First-principles data

According to PET-OMAD-S (machine-learned potential), CuAgHgSiS4 [I-4, #82] has a G_VRH of 22.56 GPa, a Young's modulus (Voigt–Reuss–Hill average) of 61.41 GPa, a maximum phonon frequency at Γ (simulation cell) of 494.9 cm-1, a formation energy referenced to the I-42m phases of Ag2HgSiS4 and Cu2HgSiS4 of 0.986 meV atom⁻¹, a Poisson's ratio νH in the Hill approximation of 0.361 and a polycrystalline longitudinal elastic wave velocity vl of 4.366 km/s.